- MgO (Fm-3m), Ga on Mg's site next to Ga on Mg's site, charge -1, spin 1/2, about C2h symmetry, nucleus: Mg with 6 O at 2.07 to 2.12 Å, 4.23 Å from the atom with the most spin, mean of 2 alike: PBEsol on HSE06 geometries (remark: this charge is never the stable one; the isotropic part lacks core polarization) isotropic ²⁵Mg hyperfine coupling a -2.65 MHz, axial ²⁵Mg hyperfine coupling b (A∥ = a + 2b) -0.19 MHz